DFT results

MoCl<sub>5</sub>* dissociation to MoCl<sub>4</sub>* + Cl* on Cl/Mo(110) with an initial coverage of 8.0 Cl atoms/nm² (1.12 nm² surface supercell) was studied in harmonic transition-state theory on r2SCAN+rVV10//rev-vdW-DF2 (remark: the same calculation in rev-vdW-DF2 missed its lab check on clean surfaces' barriers; the barrier may be too high, as the path starts above the reactants' lowest state; the layer rearranges into a higher form than its reference, and a lower one may exist; the barrier may be too low, as DFT didn't follow the whole path; any barrier to entering the layer is left out), where its log10 of the reaction probability per collision from the gas (300 °C, if the layer doesn't block it) equals 0.0.
Within harmonic transition-state theory on r2SCAN+rVV10//rev-vdW-DF2, the reaction Ru(C6H6)(chd)* → Ru(chd)* + C6H6* on Ru(0001) precovered with 1.3 chd per nm² (1.59 nm² cell, chd: 1,3-cyclohexadiene) (remark: the same calculation in rev-vdW-DF2 missed its lab check on clean surfaces' barriers; the search may have missed a lower arrangement of the layer; the path may rise further; any barrier to entering the layer is left out; only an estimate, as no saddle converged; may be too fast, as any rise to the separated fragments isn't counted) is found to have a log10 of the reaction probability per collision from the gas (300 °C, if the layer doesn't block it) of 0.0.
Within harmonic transition-state theory on r2SCAN+rVV10//rev-vdW-DF2, the reaction Rh(acac)(cod)* → Rh(CH3C(O)CHC(CH2)O)(cod)* + H* on Rh(111) precovered with 3.8 NH per nm² (1.57 nm² cell, acac: acetylacetonate, cod: 1,5-cyclooctadiene) (remark: the same calculation in rev-vdW-DF2 missed its lab check on clean surfaces' barriers; the barrier may be too high, as the path starts above the reactants' lowest state; any barrier to entering the layer is left out; the slab's lower magnetic state isn't used; may be too fast, as any rise to the separated fragments isn't counted) is found to have a log10 of the reaction probability per collision from the gas (300 °C, if the layer doesn't block it) of 0.0.
the reaction Ir(acac)3* → Ir(CH3C(O)CC(CH3)O)(acac)2* + H* on Ir(111) precovered with 1.9 acac per nm² (1.61 nm² cell, acac: acetylacetonate) was studied in harmonic transition-state theory on RPBE//rev-vdW-DF2 (remark: the barrier may be too high, as the path starts above the reactants' lowest state; any barrier to entering the layer is left out; may be too fast, as any rise to the separated fragments isn't counted), where its log10 of the reaction probability per collision from the gas (300 °C, if the layer doesn't block it) equals -52.7.